formula  space group  method  relative increase in electrical resistivity with temperature at 300 K [% per K]  volume resistivity at 77 K [uOhm cm]  8 nm wire resistivity at 300 K along the best of three axes [uOhm cm]  300 K current-weighted mean free path of conduction electrons [nm]  τ_Drude (300 K) [fs]  Wiedemann–Franz estimate of κe at T = 300 K [W/(m K)]
mitrofanovite Pt3Te4  R-3m  PBEsol + spin-orbit coupling  0.35  3.3  31  12  15  43
platinum silicide PtSi2  Pnnm, #58  PBEsol + spin-orbit coupling  0.39  3.7  26  7.7  12  27
BaSrGa2Si2  P-3m1  r²SCAN  0.34  29  110  1.8  3.0  5.8
LaIr3B2  P6/mmm  PBEsol + spin-orbit coupling  0.36  9.4  34  4.0  6.5  15
Sr2Pd6As3  P-62m  r²SCAN  0.35  5.1  42  14  25  27
B2 nickel monoaluminide  Pm-3m, #221  r²SCAN  0.37  0.76  15  19  17  130
cobalt aluminum germanide Co2Al2Ge  P-3m1, #164  r²SCAN  0.39  1.2  19  10  18  64
intermetallic LaRh2Ga2  P4/nmm, #129  r²SCAN  0.34  16  68  2.7  4.8  10